| crystal | space group | system | method | calculated band gap [eV] | experimental value |
|---|---|---|---|---|---|
| GaW₂C | R3m | +2.4% (0001) biaxial strain, out-of-plane dimension fixed | rMS-RPBEl | 0.00 | - |
| α-quartz GeO2 | P3121 | -1.5% biaxial strain in the (0001) plane | DD-RSH-CAM | 7.92 | unstrained GeO2 (hexagonal, quartz type, P3121): band gap = 6.6 eV |
| AuPtScMg | F4̄3m | with the lattice vectors of MgScPtCu | M06-SX | 0.00 | - |
| Ga2AlNP2 | Imm2 | at 8 GPa | hybrid DFT (HSE06) | 1.30 | - |
| Ti₂WSi₆ | C222 | - | DFT-PBEsol | 0.00 | - |
| Al5P2As3 | C2 | - | DFT (r2SCAN) | 1.82 | - |
| hexagonal SnFe₃ | - | -2.4% (0001) biaxial strain | r2SCAN+SOC | 0.00 | - |
| SiGe | P3m1 | +1.5% (0001) biaxial strain | hybrid DFT (HSE06) | 1.02 | Si0.5Ge0.5 (alloy, amorphous): optical gap = 1.45 eV (film, hydrogenated a-Si,Ge:H, about 50 at.% Ge, glow discharge, Tauc plot) |